DFT results

According to PET-OMat-S (machine-learned potential), Mg2Cd3HgSe6 (P3m1) has a formation energy of -0.76 eV per atom.
At the MS1 level, Sr₂GaNbO₆ (No. 87) shows a formation energy of -2.82 eV per atom.
According to r2SCAN, LaGaSi₂ (No. 164) has a formation energy of -0.51 eV per atom.
According to BLYP, LiScO₂ (No. 122) (remark: doubtful: it includes the strain energy of another functional's geometry) has a formation energy of -3.06 eV per atom.
At the SG4 level, CdYAl₄ (No. 71) shows a formation energy of -0.20 eV per atom.
According to optB88-vdW, LaZnAl (No. 44) (remark: doubtful: it includes the strain energy of another functional's geometry) has a formation energy of -0.44 eV per atom.
At the HSE06 level, La₂AgAu (No. 166) shows a formation energy of -0.37 eV per atom.
According to HSE06, PbHg₃Te₄ (No. 215) has a formation energy of -0.23 eV per atom.
According to HSE06, Cr2MoRh6Pt3 (C2/m) has a formation energy of -0.29 eV per atom.
At the PBEsol level, LaAgNiZn (No. 160) shows a formation energy of -0.24 eV per atom.
According to PET-OMAD-S (machine-learned potential), Mg2AuAg (Fm-3m) has a formation energy of -0.44 eV per atom.
According to LDA, In₂Sb (No. 194) (remark: doubtful: it includes the strain energy of another functional's geometry) has a formation energy of 0.02 eV per atom.
At the r2SCAN level, CuBiSe₂ (No. 160) shows a formation energy of -0.23 eV per atom. In the lab, CuBiSe2 (phase not stated) shows a formation enthalpy of -105.9 kJ/mol, or -0.2744 eV/atom (298 K, EMF).
At the HSE06 level, Ca₂In₄S₇O (No. 160) (remark: doubtful: it includes the strain energy of another functional's geometry) shows a formation energy of -1.16 eV per atom.
At the TM level, CsTl₂I₃ (No. 164) shows a formation energy of -1.07 eV per atom.
At the GAM level, BaSr₂Y₄O₉ (No. 146) (remark: doubtful: it includes the strain energy of another functional's geometry) shows a formation energy of -2.81 eV per atom.